{"formula": "amorphous oxide with a metal composition of In:Ga:Zn = 2:1:1", "case": "Zn atom (bonded to 4 O; 3.49 Å from the defect) at an O vacancy (charge +2; the missing O was bonded to 2 Ga and 1 Zn; nearest metals Zn at 2.0 Å, Ga at 2.2 Å, Ga at 2.3 Å, Ga at 2.5 Å and Ga at 3.3 Å)", "xc": "LAK on r2SCAN geometries", "remark": "such values missed their lab check; a learned potential made the glass", "zinc-67 quadrupolar coupling C_Q [MHz]": 5.6}
{"formula": "gas-phase ligand exchange InCp + AlCl3 → InCl + AlCpCl2", "xc": "ωB97M-V//ωB97X-D3(BJ)", "remark": "not checked against measurements", "298 K reaction enthalpy [kJ/mol]": 22.1, "reaction Gibbs energy ΔrG at 100 °C and 1 bar [kJ/mol]": 17.3, "reaction Gibbs energy ΔrG at 200 °C and 1 bar [kJ/mol]": 16.3, "reaction Gibbs energy ΔrG at 300 °C and 1 bar [kJ/mol]": 15.3, "reaction Gibbs energy ΔrG at 400 °C and 1 bar [kJ/mol]": 14.4}